DFT results

Within AM05, OS₃Zn₄ in Pm3̄m (remark: doubtful: the cell and its end members may not have kept one structure) is found to have an energy of mixing from ZnO and ZnS in the Fm-3m structure of 175.7 meV/atom.